Calculated properties

compound; symmetry; system; functional; result
Sr2PdPtGe6; Amm2; -; DFT (PBEsol); cell volume per atom 20.2 Å³/atom
Ge2SiN4; Fd-3m; under biaxial strain of +1% in the (111) plane; TASK; calculated energy band gap 2.71 eV